1. amorphous Si2N2O surface bearing 1.7 NH2, 3.4 OH and 3.4 NH nm⁻², F atom (in C5HF6O2, which has no bond to the surface; bonded to C; one of 6 alike) of reacted hexafluoroacetylacetone (enol) (split into C5HF6O2 (with no bond to the surface) and H (on N)), adsorbed at a surface density of 0.85 × 10¹⁴ per cm²: HSE06 ΔSCF on r2SCAN+rVV10 geometries (remark: not checked against measurements; one small patch, and a learned potential made the glass; the surface is metastable, as it has a lower form; other products may be lower) core-level F 1s binding-energy shift (relative to F bonded to C in gaseous Hhfac, a mean over 6 such atoms) -1.98 eV